DFT results

the gas-phase reaction InH2F → InH2 + F was studied in r2SCAN-D4//PBE0-D3(BJ) (remark: not checked against measurements), where its bond dissociation energy at 298 K (as an enthalpy) equals 493.8 kJ mol⁻¹. the gas-phase reaction WCl2(NH2)4 → WCl(NH2)4 + Cl was studied in ωB97M-V//PBE0-D3(BJ), where its bond dissociation energy at 298 K (as an enthalpy) equals 221.6 kJ mol⁻¹, its Gibbs energy change on reaction at 298 K and 1 bar equals 177 kJ mol⁻¹, its Gibbs energy change on reaction at 500 K and 1 bar equals 146 kJ mol⁻¹ and its Gibbs energy change on reaction at 700 K and 1 bar equals 115 kJ mol⁻¹. the gas-phase reaction ZnMe(CH2Ph) → ZnMe + CH2Ph was studied in ωB97M(2)//PBE0-D3(BJ) (remark: the same calculation in ωB97M-V missed its lab check), where its bond dissociation energy at 298 K (as an enthalpy) equals 262.7 kJ mol⁻¹. Within PBE0-D3(BJ), the gas-phase reaction Zr(NMe2)3(SH) → Zr(NMe2)3 + SH (remark: not checked against measurements) is found to have a bond dissociation energy at 298 K (as an enthalpy) of 396.7 kJ mol⁻¹ and a reaction entropy at a temperature of 298 K and a pressure of 1 bar of 140 J/(mol K).